CH3SiNO (space group Pnma, #62), +2% biaxial strain in the (001) plane; rVV10; volume 12.5 Å^3/atom
YAlO3 (space group Pnma), +3% biaxial strain in the (100) plane; LAK; orientationally averaged effective hole mass (harmonic average) 1.042 m_e